DFT results

1. diamond cubic Si, Si–Sb complex (Si_i–Sb_Si), charge 0, spin 1/2, about Cs symmetry, nucleus: Si with 4 Si at 2.32 to 2.37 Å, 5.08 Å from the atom with the most spin, mean of 2 alike: r²SCAN on HSE06 geometries site spin magnetisation (Voronoi-cell integration) 0.031 electrons